Q: What does r2SCAN+U give for CrVO4-III?
A: The mass per unit volume is 4.01 g/cm^3.

Q: What does r2SCAN give for Th5Mn2Fe4Si6 (space group I4mm, tetragonal)?
A: The mass per unit volume is 8.65 g/cm^3, the ΔE vs. competing phases is -2 meV per atom, the E_coh is 5.41 eV atom⁻¹ and the DOS at the Fermi level is 0.34 per eV per atom.

Q: What does r2SCAN+U give for Cs2Mn2V2O9 (space group R-3m, rhombohedral)?
A: The mass per unit volume is 3.95 g/cm^3 and the ΔE vs. competing phases is 74 meV per atom.

Measurements on LaScO3 (perovskite, Pnma) find a density of 5.786 g/cm³ (from unit-cell volume).
Task: estimate the r2SCAN result for LaScO3 (space group R3c, rhombohedral).
Answer: mass per unit volume 5.77 g/cm^3, ΔE vs. competing phases 21 meV per atom and E_coh 7.11 eV atom⁻¹

Task: estimate the r2SCAN+D4 result for Hf2SiS6 (space group P-31m, trigonal).
Answer: mass per unit volume 4.88 g/cm^3 and ΔE vs. competing phases 128 meV per atom

Q: What does r2SCAN+U give for MnPdF4 (space group Pmmm, orthorhombic)?
A: The mass per unit volume is 4.83 g/cm^3 and the ΔE vs. competing phases is 18 meV per atom.

Task: estimate the PBE result for MnCr3Te6 (space group R-3, rhombohedral).
Answer: mass per unit volume 6.32 g/cm^3, E_coh 3.27 eV atom⁻¹ and DOS at the Fermi level 0.39 per eV per atom

Q: What does r2SCAN give for SrMnAs2 (space group P4/nmm, tetragonal)?
A: The mass per unit volume is 5.24 g/cm^3, the ΔE vs. competing phases is 24 meV per atom, the E_coh is 3.60 eV atom⁻¹ and the DOS at the Fermi level is 0.17 per eV per atom.